formula; system; theory; remark; result
W(110) with 0.9 O per nm² on its terrace; etch step *W + *O → WO(g) (the W is an adatom, and takes O from the terrace), 1.13 nm² cell; r2SCAN+rVV10; its electronic state is in doubt; ZPE correction to the reaction energy with products fully separated -0.04 eV
otherwise H-saturated Si(110); reaction I* + H* → HI(g) (recombinative desorption) at two top atoms that surface each other across a trough (Si-I and Si-H), lateral cell area of 1.25 nm²; r2SCAN+rVV10; -; change in the reaction energy on including ZPE, with the products fully separated -0.10 eV
amorphous phase of MgSiO3; reaction Si-O + HF → Si-F + H-O of one molecule with one Si-O bond, at one 1.64 Å bond between the attacked Si (bonded to 4 O) and the leaving O (bonded to 1 Si and 2 Mg, at 125° and 141° to the bond), selected for its low transition state; r2SCAN+rVV10; "a learned potential made the glass; other bonds change too; the molecule splits at another bond first"; ZPE(products) − ZPE(free reactant molecule) − ZPE(empty glass) 0.11 eV
clean Si(001)-(2×1); "reaction SiCl2(g) → SiCl2* (addition to dangling bonds; the Si atom bridges the two sites) at neighbouring atoms of two dimers in one row (bare Ge and bare Ge), lateral cell area of 2.36 nm²"; r2SCAN+rVV10; a state with two lone dangling bonds may have a lower, spin-polarized form; zero-point energy correction to the reaction energy from the separated reactants to the product 0.07 eV